Simulation summary

formula  space group  theory  result
Ba<sub>2</sub>Au<sub>5</sub>In<sub>3</sub>  P-4m2, tetragonal  r²SCAN  n(Ba 5p) per atom summed over filled states 6.0; barium 5p band centre (filled states only, Fermi level at zero) -13.83 eV; n(Au 5d) per atom summed over filled states 9.8; gold 5d band centre (filled states only, Fermi level at zero) -4.29 eV; n(In 5s) per atom summed over filled states 1.2; indium 5s band centre (filled states only, Fermi level at zero) -5.75 eV
CsUO<sub>3</sub>Cl  P2<sub>1</sub>/m, monoclinic  HSE06  calculated energy gap 3.79 eV
PdPt<sub>2</sub>Cu<sub>3</sub>  P4/mmm, tetragonal  r²SCAN  C<sub>11</sub> 288 GPa; C<sub>12</sub> 148 GPa; C<sub>13</sub> 182 GPa; C<sub>33</sub> 211 GPa; C<sub>44</sub> 97.2 GPa; C<sub>66</sub> 56.2 GPa
YbBi<sub>2</sub>O<sub>4</sub>  P2<sub>1</sub>/m, monoclinic  r2SCAN+rVV10  shortest Bi–O distance 2.12 Å; shortest Yb–O distance 2.29 Å
BaSr<sub>4</sub>In  P4/mmm, tetragonal  r²SCAN  elastic shear modulus 10.7 GPa; Young's modulus 25.6 GPa; lateral contraction ratio ν 0.20; ρ 3.33 g/cm3; modulus of hydrostatic compression 14.2 GPa; universal elastic anisotropy index 0.35
K<sub>4</sub>P<sub>2</sub>S<sub>6</sub>·4H<sub>2</sub>O  P2<sub>1</sub>/c, monoclinic  r²SCAN  ratio of bulk modulus to shear modulus 2.32; v<sub>l</sub> 4.05 km s⁻¹; shear-wave speed c<sub>s</sub> 2.12 km s⁻¹; mean acoustic wave velocity 2.37 km s⁻¹; T<sub>Debye</sub> 275 K; κ<sub>L</sub>,min 0.70 W m-1 K-1
Ag<sub>3</sub>VSe<sub>4</sub>  Pmn2<sub>1</sub>, orthorhombic  r2SCAN+SOC  spin splitting of the valence band 0.00 meV; α (VB spin splitting) 0.17 eV Å; conduction band spin-splitting energy 0.00 meV
TiFeNiIr  Pmmm  r²SCAN  average QTAIM charge of Ti 1.48 e; average QTAIM charge of Fe 0.24 e; average QTAIM charge of Ni -0.38 e; average QTAIM charge of Ir -1.34 e
BaNi2Sn2  C2/m  r²SCAN  orbital-resolved DOS at E<sub>F</sub> for Ba 5d (eV⁻¹ per Ba atom) 0.36; orbital-resolved DOS at E<sub>F</sub> for Ni 3d (eV⁻¹ per Ni atom) 0.54; orbital-resolved DOS at E<sub>F</sub> for Sn 5s (eV⁻¹ per Sn atom) 0.047; orbital-resolved DOS at E<sub>F</sub> for Sn 5p (eV⁻¹ per Sn atom) 0.45
Ba<sub>2</sub>Pd<sub>6</sub>InAl  C2/m, monoclinic  r²SCAN  formation energy from the elements -0.63 eV/atom
RbCuHfTe2Se  Cmcm  r2SCAN+rVV10  DOS-weighted average of E − E<sub>VBM</sub> over occupied Te 5s states -11.46 eV; n(Te 5p) per atom summed over filled states 4.7; DOS-weighted average of E − E<sub>VBM</sub> over occupied Te 5p states -2.95 eV; n(Se 4p) per atom summed over filled states 4.8; DOS-weighted average of E − E<sub>VBM</sub> over occupied Se 4p states -3.74 eV
Pt<sub>2</sub>Cu<sub>5</sub>Zn  Pbam, orthorhombic  r²SCAN  ω<sub>p</sub> 5.77 eV; Fermi-surface rms average of v<sub>F</sub> 8.81 ×10⁵ m/s; figure of merit ρ<sub>0λ</sub> 13.6 ×10⁻¹⁶ Ω m²; minimum plasma energy ħω_p 5.60 eV; maximum plasma frequency 5.94 eV; ρλ product along the best axis 12.8 ×10⁻¹⁶ Ω m²